Calculated properties

Within r2SCAN+rVV10, dicarbonyl(cyclopentadienyl)(ethyl)ruthenium adsorbed on a full inhibitor layer of (dimethylamino)trimethylsilane (bound by SiMe3(NMe2) → SiC5H14N* + ½ H2; 1.9 per nm²), less one molecule per cell, on pristine Ru(0001) (slab cell with a surface area of 1.57 nm²) is found to have a minimum interatomic distance between C of the adsorbed molecule and Ru of the substrate surface of 1.93 Å, a height of the precursor Ru atom above the topmost heavy atom of the undisturbed layer of -2.1 Å and a total Bader charge of the adsorbed molecule of -1.06 e.